First-principles data

Compound & Space group & Theory & Calculated direct gap E$_g$,dir [eV] & experiment \\
\hline
lanthanum phosphate & I4$_1$/a, No. 88 & SOGGA11-X & 9.361 & LaPO4 (P21/c): band gap = 8.7 eV \\